* OH-terminated amorphous Ta$_{2}$O$_{5}$ (4.7 OH nm⁻²), reaction [C5H7O2]* + Ru(EtCp)2 → EtCp* + [C5H7O2]Ru(EtCp)* (Ru(EtCp)2 = bis(ethylcyclopentadienyl)ruthenium) at a full inhibitor layer of acetylacetone (enol) (bound by Hacac + OH* → C5H7O2* + H2O; 3.1 per nm²), less one molecule per cell,, 1.27 nm² periodic slab, gas held at 10 Pa: transition-state theory on rev-vdW-DF2//r2SCAN+rVV10 (remark: not checked against measurements; a lower path may exist; from a constrained structure, not a true saddle; one patch of a glass that a learned potential made; the constraint may raise the top; the slab has a lower form; with estimated vibrations) log10 of the rate constant of the reaction from the adsorbed state in s⁻¹ (250 °C) -29.4
* OH-terminated amorphous HfO$_{2}$ (6.7 OH nm⁻²), reaction MoO2Cl2 → MoO2Cl* + Cl* at a full inhibitor layer of butanethiol (bound by BuSH + OH* → C4H9S* + H2O; 3.3 per nm²), 1.19 nm² periodic slab, gas held at 10 Pa: transition-state theory on rev-vdW-DF2//r2SCAN+rVV10 (remark: not checked against measurements; from a constrained structure, not a true saddle; one patch of a glass that a learned potential made; with estimated vibrations) log10 of the rate constant of the reaction from the adsorbed state in s⁻¹ (400 °C) 8.4
* OH-terminated amorphous Al$_{2}$O$_{3}$ (7.2 OH nm⁻²), reaction MoCp2H2 → MoH(C5H5)2* + H* (MoCp2H2 = bis(cyclopentadienyl)dihydridomolybdenum), 1.11 nm² periodic slab, gas held at 10 Pa: transition-state theory on rev-vdW-DF2//r2SCAN+rVV10 (remark: this method missed its lab check on sticking probabilities; one patch of a glass that a learned potential made; the slab has a lower form; with estimated vibrations) log10 of the rate constant of the reaction from the adsorbed state in s⁻¹ (250 °C) -5.7
* clean (110) surface of tungsten, reaction Mo(CO)6 → Mo(CO)5* + CO* at a full inhibitor layer of acetic acid (bound by AcOH → C2H3O2* + ½ H2; 7.4 per nm²), 1.48 nm² periodic slab, gas held at 10 Pa: transition-state theory on optB88-vdW//r2SCAN+rVV10 (remark: not checked against measurements; a structure isn't fully relaxed; from a constrained structure, not a true saddle; the inhibitors move aside, over an unknown barrier; with estimated vibrations) log10 of the rate constant of the reaction from the adsorbed state in s⁻¹ (250 °C) -50.1
* amorphous SiO2 with 4.1 OH per nm², reaction O-[C3H9Si]* + CoCp2 → O-Co(C5H5)* + [C3H9Si]C5H5 (CoCp2 = bis(cyclopentadienyl)cobalt) at a full inhibitor layer of (dimethylamino)trimethylsilane (bound by SiMe3(NMe2) + H* → SiC3H9* + C2H7N; 2.8 per nm²), 1.45 nm² cell, gas at 10 Pa: transition-state theory on optB88-vdW//r2SCAN+rVV10 (remark: not checked against measurements; from a constrained structure, not a true saddle; one patch of a glass that a learned potential made; the slab has a lower form; with estimated vibrations) log10 of the rate constant of the reaction from the adsorbed state in s⁻¹ (250 °C) -22.0
* a-Si$_{3}$N$_{4}$ surface bearing 4.3 NH$_{2}$ groups and 4.3 NH groups per nm², reaction [CHO2]* + Ru(tmm)(CO)3 → [CHO2]Ru(tmm)(CO)2* + CO (Ru(tmm)(CO)3 = tricarbonyl(trimethylenemethane)ruthenium) at a full inhibitor layer of HCOOH (bound by HCOOH + NH2* → CHO2* + NH3; 4.3 per nm²), 1.16 nm² periodic slab, gas held at 10 Pa: transition-state theory on HSE06-D3(BJ)//r2SCAN+rVV10 (remark: not checked against measurements; an unconfirmed saddle; its edge-sharing tetrahedra may be unusually reactive; one patch of a glass that a learned potential made; the slab has a lower form; with estimated vibrations) log10 of the rate constant of the reaction from the adsorbed state in s⁻¹ (250 °C) -4.6
* clean (0001) surface of cobalt, reaction [C5H14NSi]* + Hf(NMe2)4 → NMe2* + [C5H14NSi]Hf(NMe2)3* (Hf(NMe2)4 = tetrakis(dimethylamido)hafnium) at a full inhibitor layer of (dimethylamino)trimethylsilane (bound by SiMe3(NMe2) → SiC5H14N* + ½ H2; 2.0 per nm²), less one molecule per cell,, 1.47 nm² periodic slab, gas held at 10 Pa: transition-state theory on optB88-vdW//r2SCAN+rVV10 (remark: not checked against measurements; a structure isn't fully relaxed; from a constrained structure, not a true saddle; with estimated vibrations) log10 of the rate constant of the reaction from the adsorbed state in s⁻¹ (250 °C) -9.8
* hydroxylated m-ZrO$_{2}$($\bar{1}$11) with 4.5 bridging OH/nm², reaction O-[C3H9Si]* + Zr(NMe2)4 → O-Zr(NMe2)3* + [C3H9Si]NMe2 (Zr(NMe2)4 = tetrakis(dimethylamido)zirconium) at a full inhibitor layer of (dimethylamino)trimethylsilane (bound by SiMe3(NMe2) + H* → SiC3H9* + C2H7N; 3.0 per nm²), 1.33 nm² periodic slab, gas held at 10 Pa: transition-state theory on ωB97M-V//r2SCAN+rVV10 (remark: not checked against measurements; a higher saddle may lie on the way; from a constrained structure, not a true saddle; with estimated vibrations) log10 of the rate constant of the reaction from the adsorbed state in s⁻¹ (250 °C) -26.9
* clean (0001) surface of ruthenium, reaction [C6H13S]* + HfCp(NMe2)3 → NMe2* + [C6H13S]Hf(C5H5)(NMe2)2 (HfCp(NMe2)3 = (cyclopentadienyl)tris(dimethylamido)hafnium) at a full inhibitor layer of hexanethiol (bound by HexSH → C6H13S* + ½ H2; 5.7 per nm²), less one molecule per cell,, 1.57 nm² periodic slab, gas held at 10 Pa: transition-state theory on rev-vdW-DF2//r2SCAN+rVV10 (remark: not checked against measurements; from a constrained structure, not a true saddle; with estimated vibrations) log10 of the rate constant of the reaction from the adsorbed state in s⁻¹ (250 °C) -51.8
* bare TiN(100), reaction [C2F3O2]* + MoCl5 → Cl* + [C2F3O2]MoCl4* at a full inhibitor layer of CF3COOH (bound by CF3COOH → C2O2F3* + ½ H2; 5.6 per nm²), less one molecule per cell,, 1.78 nm² cell, gas at 10 Pa: transition-state theory on rev-vdW-DF2//r2SCAN+rVV10 (remark: not checked against measurements; from a constrained structure, not a true saddle; with estimated vibrations) log10 of the rate constant of the reaction from the adsorbed state in s⁻¹ (400 °C) -6.1
* clean (110) surface of molybdenum, reaction Ru(tmm)(CO)3 → Ru(tmm)(CO)3* (between the inhibitors; Ru(tmm)(CO)3 = tricarbonyl(trimethylenemethane)ruthenium) at a full inhibitor layer of ethanol (bound by EtOH → C2H5O* + ½ H2; 5.9 per nm²), 1.54 nm² periodic slab, gas held at 10 Pa: transition-state theory on rev-vdW-DF2//r2SCAN+rVV10 (remark: not checked against measurements; from a constrained structure, not a true saddle; the inhibitors move aside, over an unknown barrier; the top may be a constrained point on the way into the layer; with estimated vibrations) log10 of the rate constant of the reaction from the adsorbed state in s⁻¹ (250 °C) -1.4